Simulation summary

formula; symmetry; functional; result
Zn5S2Se2Te; I-4m2; DFT (PBE); "single-crystal elastic constant C33 79.23 GPa; single-crystal elastic constant C44 37.25 GPa; Hill-averaged Poisson ratio 0.296; vL (polycrystal) 4.442 km/s; shear sound speed (polycrystalline) 2.392 km/s; Debye temperature from elastic constants 278.8 K"
AuCuSn2; P-6m2; DFT (PBEsol); "single-crystal elastic constant C33 169.9 GPa; single-crystal elastic constant C44 42.56 GPa; Hill-averaged Poisson ratio 0.352; vL (polycrystal) 3.612 km/s; shear sound speed (polycrystalline) 1.726 km/s; Debye temperature from elastic constants 211.7 K"
Cd3Hg2Se2Te3; R3m; DFT (PBEsol); "single-crystal elastic constant C33 71.45 GPa; single-crystal elastic constant C44 12.01 GPa; Hill-averaged Poisson ratio 0.360"
In2AlAs2Sb; P3m1; DFT-LDA; "single-crystal elastic constant C33 110.0 GPa; single-crystal elastic constant C44 24.22 GPa; Hill-averaged Poisson ratio 0.296; estimated Vickers hardness (empirical correlation) 4.070 GPa"